Computed values

Within WC, Cs2SnGeF2Br4 [Pm, monoclinic] (remark: doubtful: the cell and its end members may not have kept one structure) is found to have a mixing energy relative to CsSnFBr2 and CsGeFBr2 in the P21/m structure of 1.970 meV atom⁻¹.